First-principles data

| Crystal | Symmetry | System | Functional | Remark | Result |
|---|---|---|---|---|---|
| BaPO3 | #12 | - | r2SCAN | - | lowest optical phonon frequency at Γ (imaginary shown as negative) -342.0 cm⁻¹ |
| half-Heusler TiIrAs | - | (001) plane strained biaxially by +1% | HSE06 | - | theoretical bandgap 1.44 eV |
| RbCl2 | #12 | at the lattice parameters of CsCl2 | BEEF-vdW | without LO-TO splitting | top zone-centre optical mode 334 cm⁻¹ |
| LaCd2 | #191 | - | BEEF-vdW | - | atomic volume 27.8 Å^3/atom |